Computed values

formula  symmetry  system  method  electron affinity [eV]
beta-NaFeO2-type GaLiS₂ (010)  -  15.8 Å thick  DFT-PBEsol  3.50
Al₂CaSi₂ (11-20)  P-3m1  8.3 Å thick  DFT-PBE  3.48